Mn1 P2 V1 (Pmn21), -3% [100] uniaxial strain / RPBE / computed bandgap 0.00 eV